Calculated properties

crystal  space group  case  method  remark  result
orthorhombic Sn₃ZnO₄  Pmm2, #25  -  PBE0@PBE  -  calculated band gap 1.63 eV
MnP-type nickel monogermanide (100)  -  8.1 Å film  GGA-PBE  -  DOS within ~0.2 eV of E_F 0.569 states/eV per atom
orthorhombic Cs₂PbSnI₃Cl₃  Pmmm, #47  -  GGA-PBE  -  electron effective mass m* 0.20 mₑ
monoclinic B₃Al₄NAs₆  Cm, #8  Si atom occupying a B lattice site (Si_B) (site 1 of 3), 1 in 9  r²SCAN  doubtful: it includes the strain energy of another functional's geometry  substitutional energy 0.36 eV